Within PBEsol on r2SCAN geometries, a manganese-for-aluminum substitution (Mn<sub>Al</sub>) in Ni<sub>2</sub>Al<sub>3</sub> (P-3m1, #164) (most favorable crystallographically distinct site, rich conditions limited only by the pure elements or spontaneous vacancies, no other intermetallics or compounds included) (remark: not checked against measurements) is found to have a solution energy (Ni-rich, Mn from bulk Mn) of 0.60 eV and a solution energy (Al-rich, Mn from bulk Mn) of 1.64 eV.
The etch step (*CH2)(*O)2SiF + H(g) → (*CH2)(*O)SiHF + *O• (H• breaking the Si-O back bond, from the Si side; CH2 in place of one of the site's O neighbours) on hydroxylated α-cristobalite SiO<sub>2</sub>(101) (4.9 OH/nm², single silanols) (simulation box with 1.63 nm² in-plane area) was studied in transition-state theory on HSE06-D3(BJ)//r2SCAN+rVV10 (remark: this method missed its lab check on barriers; a lower path may exist; semilocal DFT tends to lower or remove radicals' barriers; the saddle may be that of another motion), where its log10 of the rate of crossing the barrier in s⁻¹ (from the gas at 1 Torr, per free site, 25 °C) equals -32.7, its log10 of the rate of crossing the barrier in s⁻¹ (from the gas at 1 Torr, per free site, 250 °C) equals -16.5 and its log10 of the rate of crossing the barrier in s⁻¹ (from the gas at 1 Torr, per free site, 600 °C) equals -8.0.
An O atom (of a hydroxyl; neighbours Ga at 1.87 Å (which has 4 O), In at 2.19 Å (6 O); H at 0.989 Å; 0.99 Å from the defect) at interstitial H (charge -1; as a hydroxyl; nearest metals Ga at 2.5 Å, In at 2.7 Å, In at 2.8 Å, In at 3.0 Å and Ga at 3.0 Å) in amorphous In-Ga-Zn oxide (In:Ga:Zn = 2:3:1) was studied in LAK ΔSCF on r2SCAN geometries (remark: a learned potential made the glass; it may ionize in a larger cell; metals trap two of the electrons, and in HSE06 such forms are almost never as stable as charge +1; without the cell's charged background, about 0.2 eV higher per unit of positive charge), where its core-level O 1s binding-energy shift (relative to its element's mean in the defect-free film) equals 0.77 eV.
substitutional defect I_Se in an unsupported InSe sheet one monolayer thick was studied in rev-vdW-DF2 (remark: such values missed their lab check), where its transition level above valence band (+1/-1) equals 1.44 eV, its transition level below conduction band (+1/-1) equals 0.02 eV and its transition level relative to the vacuum level (+1/-1) equals -4.72 eV.
Within HSE06 on r2SCAN geometries, an In atom (bonded to 5 O; 3.76 Å from the defect) at interstitial H (charge +1; as a hydroxyl; nearest metals In at 2.4 Å, In at 2.4 Å, Ga at 2.4 Å, Zn at 2.6 Å and Zn at 3.2 Å) in non-crystalline In–Ga–Zn oxide with [In]:[Ga]:[Zn] = 3:1:2 (remark: such values missed their lab check, which had only other elements; a learned potential made the glass) is found to have a quadrupole coupling C_Q of ¹¹⁵In of 118 MHz.
Within rev-vdW-DF2, Co_6/ZnO(10-10) (wurtzite, bare surface) (unreacted with the surface) (remark: the same calculation in r2SCAN+rVV10 missed its lab check; a larger cell may hold a lower, longer shape; rests on an intact structure that is metastable against reacting with the surface; the flat form isn't level) is found to have an energy of the heaped or upright form less the flat-lying form of 0.03 eV.
Within RPBE, substitutional Ru on a Si site at the C54 TiSi<sub>2</sub>(001)/Si-terminated 3C-SiC(111) coincidence interface (area per solute 0.59 nm², commensurate at 3:7 surface cells, twist angle of 10.7°, in-plane strains of 1.6% and 1% in SiC, lattice axes labelled a < b < c) (remark: the same calculation in r2SCAN missed its lab check; an idealized interface, with no sites tried inside the SiC; may depend strongly on the coverage; includes a transfer of charge that parted faces wouldn't have) is found to have a Rice-Wang change in the work of separation per solute atom (negative if embrittling) (solute on the SiC fracture surface) of 2.42 eV.
Within r2SCAN, an O atom (bonded to 2 In and 1 Ga; 2.93 Å from the defect) at an O vacancy (charge 0; the missing O was bonded to 1 In and 2 Ga; nearest metals In at 1.3 Å, Ga at 1.6 Å, In at 3.5 Å, Ga at 3.5 Å and Ga at 3.5 Å) in indium gallium oxide (amorphous, 1 In per 1 Ga) (remark: such values missed their lab check; a learned potential made the glass; includes a lasting rearrangement of the glass) is found to have a quadrupole coupling C_Q of ¹⁷O of 5.03 MHz and a field-gradient asymmetry η of 0.44.